compound & symmetry & system & functional & remark & result \\
\hline
monoclinic Al7 N8 Sc1 & Cm, no. 8 & Cl_i center, ordered alloy & r²SCAN & the guest may have taken a host atom's site; this charge state isn't settled & Bader charge of the Cl atom in charge state +3 -0.96 e \\
aqueous half-reaction [WO3(OH)]⁻ + 2 H2O + H⁺ + e⁻ ⇌ [WO(OH)4(H2O)]⁻ & - & - & r2SCAN-D4/SMD//B3LYP-D4 with no outer waters & the same calculation in ωB97M-V/SMD missed its lab check; the method's mean absolute error on like measurements is 0.26 V & standard reduction potential E° versus the standard hydrogen electrode -1.00 V \\
the reaction CH3CH2CH* → CH3CH2C* + H* on Si/Ti-terminated C54-TiSi2(131) (axes a < b < c) & - & - & optB88-vdW//rev-vdW-DF2 & the same calculation in rev-vdW-DF2 missed its lab check & forward activation barrier from the adsorbed reactant 0.86 eV \\
an isolated pair of neutral V and Ta atoms & - & lowest electronic state found, classical scattering by the repulsive part of the potential, by centre-of-mass energy & scalar-relativistic PBE0 & not checked against measurements & diffusion cross-section Q⁽¹⁾ at E = 100 eV 3.84 Å²; diffusion cross-section Q⁽¹⁾ at E = 300 eV 2.54 Å²; diffusion cross-section Q⁽¹⁾ at E = 1000 eV 1.48 Å²; diffusion cross-section Q⁽¹⁾ at E = 3000 eV 0.801 Å² \\
(Gd,Si):Hf0.5Zr0.5O2, tetragonal P42/nmc, 6.25% Gd plus 3.12% Si cation-site substitution with compensating vacancies on 1.56% of O sites & - & stress-free, Zr15Hf14Gd2SiO63 SQS supercell, one configuration & LDA & not checked against measurements; 4f levels left out & calculated bandgap energy (counting any defect levels) 4.1 eV \\
amorphous silicon nitride with excess silicon and 13 at.% incorporated H (SiN:H, simulated as Si52N56H16) & - & reaction Si-H + H2O → Si-OH + H2 of one molecule with one Si-H bond, at one 1.49 Å bond picked for a low transition state, with the attacked Si bonded to 1 H, 2 N and 1 Si, and the leaving H to 1 Si & PBE0-D3(BJ) on r2SCAN+rVV10 geometries & barely checked against measurements; the glass is a bond-switching model; probably about 0.2 eV too low, to judge by coupled cluster on molecules & ΔE‡ (relative to the separated gas molecule and glass) 0.73 eV; barrier height from the molecule's lowest-energy configuration adjacent to the bond 0.72 eV \\
gas-phase ion-pair formation e⁻ + ZrEtCl → ZrEt⁺ (rearranged) + Cl⁻ + e⁻ & - & - & CCSD(T)//ωB97X-D3(BJ) & not checked against measurements; a ground state's spin is unsure & thermochemical threshold at 0 K 7.62 eV \\
gas-phase reaction S(OEt)2 → SH(OEt) + MeCHO & - & - & ωB97M-V//PBE0-D3(BJ) & not checked against measurements & ΔrH(298 K) 17.6 kJ mol⁻¹; Gibbs energy change on reaction at 298 K and 1 bar -37 kJ mol⁻¹; Gibbs energy change on reaction at 500 K and 1 bar -77 kJ mol⁻¹; Gibbs energy change on reaction at 700 K and 1 bar -116 kJ mol⁻¹ \\
monoclinic HfO2 & P21/c & Te on O's site, on the O site with 3 Hf neighbours at a mean 2.08 Å, net spin 0 μB at charge +2 and 1 μB at charge +1 & DD-r2SCAN & it has rearranged away from the named sites; a lower electronic state was found; one charge is never the lowest (negative U); from an extrapolated curve; such barriers missed their lab check, and real ones can be far lower & classical electron capture barrier at charge +2 from the configuration coordinate diagram 0.28 eV \\
cubic Al1 Zr3 & Pm-3m, no. 221 & Al_i center, lowest-energy non-dumbbell interstitial found, in an open site & r2SCAN + dilute-defect thermodynamics & not checked against measurements & E_f^eff (300 °C, stoichiometric) 3.84 eV; apparent activation energy of defect formation at 300 °C for a 0.2 at.% Al excess 3.20 eV; apparent activation energy of defect formation at 300 °C for a 0.2 at.% Zr excess 4.49 eV \\
CH2F2 on hydroxylated α-Al2O3(0001) with 15.3 bridging OH per nm² & - & undissociated, 0.73 molecules/nm² & r2SCAN+rVV10 & not checked against measurements & adsorption energy (negative if bound) -0.38 eV \\
surface reaction CH3OH(ad) → CH3O(ad) + H(ad) on ethylbenzene-modified Mo(110) (1.7 molecules nm⁻²) & - & 1.75 nm² cell, PhEt: ethylbenzene & rev-vdW-DF2 & the search may have missed a lower arrangement of the layer & d(O–H) at the transition state for the bond being cleaved 1.17 Å; magnitude of the imaginary frequency at the transition state in the rigid-slab approximation 982 cm⁻¹; net Bader charge of the adsorbate at the transition state -0.39 e; change in forward activation energy on including zero-point energy -0.18 eV \\
O vacancy near the a-HfO2/monolayer-MoS2 interface & - & 3.1 Å into the amorphous HfO2 from interface 1, total charge +1, reaction: H in the O vacancy → the vacancy + H on a nearby anion & HSE06+D3(BJ) & one path at one site in one model; not checked against measurements & barrier for the forward reaction 2.43 eV \\
a-SiO2 (4.1 OH/nm²) & - & reaction O-[C6H15Si]* + MoCl5 → O-MoCl4* + [C6H15Si]Cl at a full inhibitor layer of butyl(dimethylamino)dimethylsilane (bound by SiMe2(nBu)(NMe2) + H* → SiC6H15* + C2H7N; 2.1 per nm²), less one molecule per cell,, 1.45 nm² supercell, gas pressure 10 Pa & transition-state theory on optB88-vdW//r2SCAN+rVV10 & not checked against measurements; one patch of a glass that a learned potential made; the slab has a lower form; with estimated vibrations & base-10 logarithm of the unimolecular rate constant from the adsorbed state in s⁻¹ at 400 °C -3.3 \\
Ru(0001)-(2×2) with 0.25 ML of O in hcp sites & - & I atom (in HISi; bonded to Si, and to Ru of the surface) of reacted SiH2I2 (split into HISi (on O and Ru), H (on Ru) and I (on Ru)), adsorption density 0.99 nm⁻² & r2SCAN+rVV10 & other products may be lower & d_I-Si 2.63 Å; adsorbate–substrate bond distance d(I–Ru) 2.76 Å; height along the surface normal, measured from the adsorbate-free slab's topmost heavy atom 1.6 Å \\
surface decomposition of CH2N* to HCN* + H* on the Si termination of Mo3Si(110) & - & - & RPBE//rev-vdW-DF2 & - & forward activation barrier from the adsorbed reactant 1.22 eV \\